- Ba2SrCaPt in #123: r²SCAN barium 5p occupation number per atom 6.0, mean energy of the filled barium 5p states measured from the Fermi level -14.15 eV, platinum 5d occupation number per atom 9.6, mean energy of the filled platinum 5d states measured from the Fermi level -2.96 eV
- CrTeSe4 in C2/m: r2SCAN+rVV10 elastic tensor component C46 -11.9 GPa